First-principles data

We ran r²SCAN on VMn2Co (Fm-3m) and found that its cell volume per atom is 12 Å³/atom.
When Dy3Ni6Al2 (Im-3m) is calculated with r²SCAN, the CIELAB lightness is 85, the a* value is -1, the yellowness (b*) is 12 and the C* (CIELAB color) is 12.
We ran r2SCAN+rVV10 on Ag(HF2)F3 (P-1) and found that its ΔHf is -1.1 eV per atom.
When CsBiIn2Br6 (R3) is calculated with r2SCAN+rVV10, the calculated direct gap Eg^dir is 1.97 eV and the calculated band-gap energy (incl. SOC) is 1.03 eV.
We ran r²SCAN on Pb10O4(BO3)3I3 (Cc) and found that its ΔHf is -1.6 eV per atom.
We ran r²SCAN on TiNiPdCu (I-4m2) and found that its ΔHf is -0.4 eV per atom.
When Sc4GeS2 (Cmcm) is calculated with r²SCAN, the stiffness coefficient c11 is 165 GPa, the stiffness coefficient c12 is 69.4 GPa, the stiffness coefficient c13 is 51.1 GPa, the stiffness coefficient c22 is 140 GPa, the stiffness coefficient c23 is 69.9 GPa and the stiffness coefficient c33 is 165 GPa.
When C8H16HgN6S2 (C2/c) is calculated with r2SCAN+rVV10, the cell volume per atom is 11 Å³/atom.